Simulation summary

Pt2V2S6TeSe (Cm, #8) by GGA-PBEsol => mean distance between the vanadium site and the 5 closest atoms 2.369 Å